DFT (PBEsol) predicts that the ($\mathrm{V_{Ni}}$ + $\mathrm{Cr_{Ni}}$) complex in fcc Ni (in the lowest form on its migration path) has a site-projected magnetic moment at the solute, μ$_{solute}$ of -1.6 μ_B and a change in total magnetic moment due to the defect of -5.7 μ_B.

DFT (r2SCAN) gives InGaZnO$_{4}$ (R3m) with [Sc_Ga] = 7.7×10²⁰ cm⁻³ (6.25% of all Ga sites) (crystal with Ga and Zn in separate layers, periodic array of neutral dopants, at the undoped r2SCAN lattice, no spin-orbit coupling) (remark: not checked against measurements) a cell volume times rms matrix element of the dopant potential between conduction states separated by 0.60 Å⁻¹ and lying 1.09 eV from the band edge of 56 eV Å³.

DFT (r2SCAN) predicts that the $\mathrm{Hf_{Al}}$ defect in rhombohedral perovskite AlLaO$_{3}$ (in its lowest form at each charge) (remark: rough, as the host's stress is far from linear; not checked against measurements) has a lowest principal value of the defect elastic dipole, q = +1, Fermi energy at the valence-band maximum (expansion positive) of 18.4 eV, an intermediate principal value of the force dipole tensor (elastic dipole, positive for dilation of the crystal) in the +1 charge state, E$_{F}$ at the valence band top of 20.4 eV and an elastic dipole tensor, max. principal value (q = +1, E$_{F}$ at VBM, > 0 for expansion) of 20.4 eV.

DFT (r2SCAN) predicts that an additional H atom in a-Ru$_{37}$Ta$_{37}$N$_{26}$ (in one cell, at the most stable site, with nearby atoms Ru 1.74, Ru 1.75, Ta 2.17 Å away) (remark: a learned potential made the glass) has a ν$_{min}$ of the three H modes (host fixed) of 545 cm-1, a second-highest of the three vibrational frequencies of H in the frozen host of 1274 cm-1 and a H vib. freq. (highest of 3, fixed host) of 1427 cm-1.